Computed values

Q: What does r2SCAN give for the (1 0 0) surface of K5Cl3Br2 in C2/m, No. 12 (film 19.9 angstroms in thickness)?
A: The mean nearest-neighbour distance is 3.110 angstrom, the film thickness measured between the outermost atomic centers is 19.73 angstrom and the min. internuclear distance is 2.920 angstrom.

Q: What does WC give for the (1 1 0) surface of Fe2PtNi in Pmmm, No. 47 (film 6.4 angstroms in thickness)?
A: The net magnetization is 1.72 Bohr magnetons per atom.